Calculated properties

NiAl, (110) film, about 12 Å thick, with Pt for the outermost Al / PBEsol / calculated electronic band gap: 0.00 eV
Sc2Pt3Si2 (Pbam), (010) surface, 13.0 Å film / r2SCAN / mean nearest-neighbor separation: 2.533 Å / extent of the slab's atomic coordinates along the surface normal: 11.45 Å / shortest nearest-neighbor distance: 2.373 Å
ordered Zr0.5Ti0.5O2 (I-4m2, #119), (100) slab, 3.9 Å thick / HSE03 / E_vac − E_VBM: 8.08 eV
NaSrIn3P4 (P-43m, #215), Cd_Na, 1 out of 4 / r2SCAN+rVV10+SOC (remark: doubtful: it includes the strain energy of another functional's geometry) / ΔE_sub: 0.92 eV
ordered Sn0.25Si0.75 (P3m1, #156), (11-20) slab, H-terminated 12.2 Å slab / PBE / E_vac − E_VBM: 4.43 eV
Hf4ZnSi (I422, #97), (100) slab, 6.6 Å thick / PBE / E_vac − E_F: 3.14 eV
Cd2Zn2SeTe3 (R3m, #160) / PBE / volume per atom: 31.2 Å^3/atom
BiSbSe2I2 (P2_1/m, #11), free-standing 2D crystal, 1L nanosheet / HSEsol / conduction band minimum below the vacuum level: 4.53 eV